Formula & Space group & System & Method & Remark & Result \\
\hline
ZrNb7N8 & C2/m & +2% biaxial strain in the (010) plane & DFT (PBE) & - & DOS near EF (about ±0.4 eV) 0.393 states/eV per atom; strain energy Es 12.52 meV atom⁻¹; average in-plane normal stress (+ tensile, − compressive) 8.980 GPa \\
WMo3Te8 & P-6m2 & - & rVV10 & doubtful & mh* (harmonic average over directions) 1.610 m₀ \\
SiGe & P3m1 & +1.5% uniaxial strain along [0001] & PW91 & - & mean atomic volume 22.4 A^3/atom \\
Hf3SnO8 & I-42m & - & DFT (PBEsol) & - & mean atomic volume 11.0 A^3/atom \\
Fe2CoNiB4 & Pm & +2% biaxial strain in the (001) plane, other dimensions held & vdW-DF & - & DOS near EF (about ±0.2 eV) 0.520 states/eV per atom; spin polarization near the Fermi level -52.68 %; maximum site-projected spin moment 0.932 μ_B \\
SnS2 & - & sheet & PW91 & - & conduction band minimum below the vacuum level 5.33 eV \\
NiAuMg2 & P4/mmm & +0.5% biaxial strain in the (110) plane & revPBE & - & mean atomic volume 16.7 A^3/atom \\
FePtB2 & Pmc2_1 & - & WC & doubtful: the average over energy may be far from the value at the Fermi level itself, and can even change the other way & DOS near EF (about ±0.2 eV) 0.406 states/eV per atom \\
Zr5TiN6 & Pmmm & -3% biaxial strain in the (001) plane & DFT (PBEsol) & - & DOS near EF (about ±0.4 eV) 0.328 states/eV per atom; strain energy Es 37.87 meV atom⁻¹; average in-plane normal stress (+ tensile, − compressive) -18.45 GPa \\
PdPt5Ge3 & Amm2 & at 8 GPa & PET-MAD-S 1.6 (machine-learned potential) & - & mean atomic volume 14.9 A^3/atom \\
LaLi2In & Fm-3m & at 0.5 GPa & DFT (r2SCAN) & - & mean atomic volume 22.3 A^3/atom \\
GaSc2In2N5 & R3m & - & PET-OMAD-S+D3(BJ) (machine-learned potential) & - & single-crystal elastic constant C44 90.80 GPa; Poisson's ratio νH in the Hill approximation 0.285; longitudinal wave speed cL in a polycrystal 7.028 km/s; isotropic aggregate VS 3.853 km/s; Debye temperature from elastic constants 573.3 K \\
InGa3Se2S2 & P3m1 & at 6 GPa & PBE+D3(BJ) & - & lowest Γ-point phonon frequency excluding acoustic modes (imaginary reported as negative) 35.77 1/cm \\
GaSc2H9 & P-3m1 & - & PET-OMat-S (machine-learned potential) & - & mean atomic volume 13.2 A^3/atom \\
calcite calcium carbonate & R-3c & - & PBE0@PBE & - & calculated Eg (direct) 8.154 eV \\
PtHgO2 & P2_1/c & -1% uniaxial strain along [010] & DFT (PBEsol) & - & mean atomic volume 14.8 A^3/atom \\